DFT (PBEsol) predicts that In4AlP5 (space group I-4) (remark: doubtful) has an average high-frequency dielectric constant of 10.48, a κl,avg (300 K) of 31.97 W m⁻¹ K⁻¹, a 300 K lattice thermal conductivity (LTC) transverse to the c axis of 32.22 W m⁻¹ K⁻¹, a lattice thermal conductivity κL along c at 300 K of 31.47 W m⁻¹ K⁻¹, a lattice thermal conductivity (κxx + κyy + κzz)/3 at 300 K with one isotope per element of 32.12 W m⁻¹ K⁻¹ and a long-wavelength refractive index n∞ averaged over polarisation directions of 3.237.
SCAN0 gives InGaAl2Sb4 (space group P-42m) a computed band-gap energy of 1.53 eV.
HSE06 hybrid DFT predicts that monoclinic aluminum niobate has a computed min. direct gap of 5.372 eV.
DFT (PBEsol) gives BaYPd2Al4 (space group #38) a volume of 21.0 Å^3/atom.
PBE0 predicts that Sb2O2S (space group #15) has a computed min. direct gap of 2.445 eV.
MACE-MPA-0 (machine-learned potential) gives MgCd3O4 (space group #47) a lowest zone-centre optic mode frequency (negative when imaginary) of 28.48 cm^-1.
HSE06 hybrid DFT gives Ta2CrRu (space group #225) a lowest zone-centre optic mode frequency (negative when imaginary) of 172.1 cm^-1.
HISS predicts that TiNb2RuN4 (space group #25) has a volume of 10.5 Å^3/atom.